First-principles data

| crystal | space group | case | functional | remark | result |
|---|---|---|---|---|---|
| Ge2MgO6Zn | R3 | - | PBE | - | bulk modulus 158 GPa |
| GeHf2O8Si | I-4 | neutral hafnium vacancy (V_Hf) (site 2 of 2), 24-atom cell, from the pure elements | PBEsol | - | formation energy 17.11 eV |
| tantalum titanium silicide (TaTi3Si4) | Pmmm | - | PBE | - | lattice constant a 3.602 Å; lattice constant b 4.399 Å; lattice constant c 7.564 Å |
| ordered Ta0.4Nb0.6N | P-6m2 | neutral niobium vacancy (V_Nb) (site 2 of 2), 40-atom cell, from the pure elements | r²SCAN+D3(BJ)-ATM | - | formation energy 4.12 eV |
| sodium lithium niobium oxide (NaLiNb2O6) | R3 | - | HSE06@PBE | - | calculated widest gap near the Fermi level 6.018 eV; calculated gap between filled and empty levels 6.018 eV |
| ordered Si0.5Ge0.25Sn0.25 (11-20) | R3m | 4.1 Å film, hydrogen-capped | PBE | - | surface energy relative to the bulk and H2 molecules 0.166 J/m² |
| rutile-type PdF2 | P42/mnm | (100) surface, 7.2 Å film | vdW-DF-cx | - | work function 6.62 eV |
| BaCaO6PbW | I-4 | - | vdW-DF2 | doubtful | hole mass (harmonic mean over directions) 2.866 m_e |
| C9GeSi5Sn3 | P31m | - | TPSS | - | mean electron effective mass 0.30 electron masses |
| hexagonal Pd2Ge | P-62m | (10-10) surface, 17.3 Å film | rev-vdW-DF2 | - | density of states within about 0.2 eV of the Fermi level 0.259 states/eV per atom |
| 2H graphite (carbon) | - | 2D sheet, 3 layers | rev-vdW-DF2 | - | mean distance to the nearest neighbour 1.423 Å; height between the outermost atoms 6.700 Å; mean spacing of the layers 3.350 Å |
| Cd2STe2Zn | P3m1 | - | Stillinger-Weber (force field) | - | volume 28.9 Å³ per atom |
| Mg-Sc-Al compound Mg16ScAl12 | I-43m | tin replacing magnesium (Sn_Mg) (16-fold site), 1 in 16 | PBEsol | - | density of states within about 0.4 eV of the Fermi level 0.406 states/eV per atom |
| Co2GeSi | P21 | (100) surface, 8.9 Å film | PBEsol | - | mean distance to the nearest neighbour 2.317 Å; distance between the film's outermost nuclei 7.680 Å; shortest distance between two atoms 2.266 Å |
| SbAs3N4 | - | sheet | PBE | - | calculated band gap 1.68 eV |
| L11 PtCu | R-3m | neutral Pt-on-Cu antisite, 32-atom cell, Pt-rich | SevenNet-0 (machine-learned potential) | - | formation energy 0.04 eV |